Calculated properties

r2SCAN run on L12 YPt3 (space group Pm-3m), (110) surface, ending in YPt over 2 Pt finished: workfunction = 3.11 eV
r2SCAN run on mazorite (barium phosphate), (01-15) slab, terminated by 3 O over O, from the bulk band edges finished: E_vac − E_VBM = 6.41 eV
r2SCAN run on ZrMnP (space group Pnma), neutral P vacancy, P-rich finished: formation energy of the unrelaxed defect = 4.70 eV, ΔM_tot = 1.4 μB
r2SCAN with HSE06 band edges run on Ba6SrZrB6O18 (space group R-3), Vac_{Ba} center (remark: further charges may be stable) finished: spectral width of the emission at T = 300 K (e⁻ capture, initial q = -1) = 0.78 eV
r2SCAN run on zinc-blende ZnS, H_{i}-H_{i} finished: pairing energy for H_{i}^+1 + H_{i}^+1 ⇌ (H_{i}-H_{i})^+2 (isolated defects minus complex) = -0.43 eV, pairing energy for H_{i}^-1 + H_{i}^+1 ⇌ (H_{i}-H_{i})^0 (isolated defects minus complex) = 2.57 eV
r2SCAN run on praseodymium metaphosphate (PrP3O9) (space group C222_1), (010) slab, terminated by 2 O over 2 P finished: surface energy γ = 0.73 J/m2
r2SCAN run on zinc arsenate (Zn3(AsO4)2) (space group P2_1/c), (001) slab, terminated by a half layer of Zn over O finished: occupied surface-state energy referenced to the valence band top = 0.30 eV, tensile surface stress τ averaged over in-plane directions = -1.0 N/m
r2SCAN run on ordered Ba0.5Sr0.5GaSi (space group P-3m1), (01-12) slab, terminated by Ga over Si finished: outward displacement of the outermost Ga atoms relative to the slab centre = -0.09 angstrom
r2SCAN run on ilmenite-type zinc metastannate (space group R-3), (0001) slab, terminated by Zn over 3 O, from the bulk band edges finished: E_vac − E_VBM = 7.02 eV
r2SCAN with HSE06 band edges run on AgLa3SiS7 (space group P6_3), Vac_{Si} center, under the most favorable growth conditions for the defect (remark: further charges may be stable) finished: defect formation energy at mid-gap = 2.19 eV
r2SCAN run on CuLa3N3 (space group P4/mmm), (100) slab, terminated by a half layer of La2N over LaCuN2 finished: surface energy γ = 1.09 J/m2
r2SCAN with HSE06 band edges run on KGeO(PO4) (space group Pna21), Tm on K's site, site 4a at 0.12 0.78 0.25 (remark: further charges may be stable; 4f levels left out) finished: transition level ε(+2/0) measured from the VBM = 3.91 eV, transition level ε(+2/0) measured down from the CBM = 1.73 eV
r2SCAN run on hafnium oxide (HfO2) (space group Pca2_1), Mg_{Hf}-Ti_{Hf} finished: pairing energy for Mg_{Hf}^-2 + Ti_{Hf}^0 ⇌ (Mg_{Hf}-Ti_{Hf})^-2 (isolated defects minus complex) = 0.23 eV, pairing energy for Mg_{Hf}^-2 + Ti_{Hf}^-1 ⇌ (Mg_{Hf}-Ti_{Hf})^-3 (isolated defects minus complex) = -0.22 eV
r2SCAN with HSE06 band edges run on defect chalcopyrite zinc thiogallate, Vac_{Ga} center, at (0, 0, 0.5) on the 2b Wyckoff position (remark: further charges may be stable) finished: N_unpaired (q = +3) = 0.00, N_unpaired (q = +2) = 1, N_unpaired (q = +1) = 0.00, N_unpaired (q = -1) = 2, N_unpaired (q = -2) = 1, N_unpaired (q = -3) = 0.00
r2SCAN run on antiperovskite CdNi3N, (111) slab, terminated by a half layer of N over Ni3Cd finished: tensile surface stress τ averaged over in-plane directions = 2.0 N/m
r2SCAN run on BaCuSi4O10 (space group P4/ncc) finished: magnetization M = 0.06 μB/atom